| Crystal | Case | Method | Remark | Enthalpy relative to the separated reactants at 298 K [kJ mol⁻¹] |
|---|---|---|---|---|
| reactant complex of the gas-phase oxidative addition RhCp + HCl → RhHCpCl | multiplicity = 3 | PBE0-D3(BJ)//ωB97X-D3(BJ) | not checked against measurements | -50.9 |
| pre-reaction complex of the gas-phase silylation RhCl3 + Si2H6 → Rh(SiH3)Cl2 + SiH3Cl | singlet spin state | ωB97M-V//ωB97X-D3(BJ) | not checked against measurements; a ground state's spin is unsure | -102.3 |
| intermediate complex in the ligand exchange Ni(CH2CHCH2)2 + AlCl3 → Ni(CH2CHCH2)Cl + Al(CH2CHCH2)Cl2 in the gas phase | spin multiplicity 1, containing both the breaking and the forming bonds | PW6B95-D3(BJ)//ωB97X-D3(BJ) | not checked against measurements | -111.3 |
| the reactant complex of the gas-phase oxidative addition Ru(CO)3 + CH3OH → RuH(CH3O)(CO)3 | singlet | PW6B95-D3(BJ)//ωB97X-D3(BJ) | not checked against measurements | -101.1 |